{"formula": "Al4Ir2NiY", "sg": "No. 166", "xc": "r²SCAN", "unscreened plasma energy of free electrons [eV]": 4.55, "least unscreened plasma energy over polarisations [eV]": 2.94, "lowest plasmon [eV]": 17.73, "plasmonic quality −ε1/ε2 at 633 nm": 0.07, "sunlight absorbed by an opaque piece [%]": 41, "daylight through a 10 nm film [%]": 31}
{"formula": "FeHfV", "sg": "No. 74", "xc": "r²SCAN", "unscreened plasma energy of free electrons [eV]": 3.90, "least unscreened plasma energy over polarisations [eV]": 3.71, "lowest plasmon [eV]": 9.20, "plasmonic quality −ε1/ε2 at 633 nm": 0.07, "sunlight absorbed by an opaque piece [%]": 40, "daylight through a 10 nm film [%]": 16}
{"formula": "Te3Ti", "sg": "No. 11", "xc": "r²SCAN+rVV10", "unscreened plasma energy of free electrons [eV]": 3.62, "least unscreened plasma energy over polarisations [eV]": 0.81, "lowest plasmon [eV]": 17.38, "sunlight absorbed by an opaque piece [%]": 51, "daylight through a 10 nm film [%]": 26, "width of hyperbolic range [eV]": 0.35}
{"formula": "Ni6P4Y", "sg": "No. 187", "xc": "r²SCAN", "unscreened plasma energy of free electrons [eV]": 3.37, "least unscreened plasma energy over polarisations [eV]": 3.02, "lowest plasmon [eV]": 20.03, "sunlight absorbed by an opaque piece [%]": 47, "daylight through a 10 nm film [%]": 34, "width of hyperbolic range [eV]": 0.00}
{"formula": "DyScSb", "sg": "P4/nmm", "xc": "r²SCAN+rVV10", "unscreened plasma energy of free electrons [eV]": 2.97, "least unscreened plasma energy over polarisations [eV]": 1.69, "lowest plasmon [eV]": 14.92, "sunlight absorbed by an opaque piece [%]": 56, "daylight through a 10 nm film [%]": 39, "width of hyperbolic range [eV]": 0.00}
{"formula": "NaP2RhTc", "sg": "No. 119", "xc": "r²SCAN", "unscreened plasma energy of free electrons [eV]": 3.46, "lowest plasmon [eV]": 20.79, "sunlight absorbed by an opaque piece [%]": 53, "daylight through a 10 nm film [%]": 25, "width of hyperbolic range [eV]": 0.00, "mean interband ε2 from 800 to 2500 nm": 17}
{"formula": "GePd2Y", "sg": "No. 62", "xc": "r²SCAN", "unscreened plasma energy of free electrons [eV]": 2.38, "least unscreened plasma energy over polarisations [eV]": 1.94, "lowest plasmon [eV]": 13.24, "sunlight absorbed by an opaque piece [%]": 46, "daylight through a 10 nm film [%]": 24, "width of hyperbolic range [eV]": 0.00}
{"formula": "AgFeZn4", "sg": "No. 123", "xc": "r²SCAN", "unscreened plasma energy of free electrons [eV]": 7.32, "least unscreened plasma energy over polarisations [eV]": 6.96, "lowest plasmon [eV]": 12.05, "plasmonic quality −ε1/ε2 at 633 nm": 0.45, "sunlight absorbed by an opaque piece [%]": 30, "daylight through a 10 nm film [%]": 21}
{"formula": "InPd", "sg": "No. 12", "xc": "r²SCAN", "unscreened plasma energy of free electrons [eV]": 5.66, "least unscreened plasma energy over polarisations [eV]": 4.42, "lowest plasmon [eV]": 12.17, "plasmonic quality −ε1/ε2 at 633 nm": 0.70, "sunlight absorbed by an opaque piece [%]": 33, "daylight through a 10 nm film [%]": 37}
{"formula": "CoNiTa4", "sg": "No. 124", "xc": "r²SCAN", "unscreened plasma energy of free electrons [eV]": 3.44, "least unscreened plasma energy over polarisations [eV]": 3.34, "lowest plasmon [eV]": 20.52, "plasmonic quality −ε1/ε2 at 633 nm": 0.07, "sunlight absorbed by an opaque piece [%]": 38, "daylight through a 10 nm film [%]": 18}
{"formula": "Sc2HfTi3N6", "sg": "C2/m", "xc": "r²SCAN", "unscreened plasma energy of free electrons [eV]": 5.58, "least unscreened plasma energy over polarisations [eV]": 5.39, "lowest plasmon [eV]": 14.19, "plasmonic quality −ε1/ε2 at 633 nm": 1.6, "sunlight absorbed by an opaque piece [%]": 36, "daylight through a 10 nm film [%]": 72}
{"formula": "GeRu3Ti2", "sg": "No. 65", "xc": "r²SCAN", "unscreened plasma energy of free electrons [eV]": 1.88, "least unscreened plasma energy over polarisations [eV]": 1.37, "lowest plasmon [eV]": 12.35, "sunlight absorbed by an opaque piece [%]": 45, "daylight through a 10 nm film [%]": 12, "width of hyperbolic range [eV]": 0.00}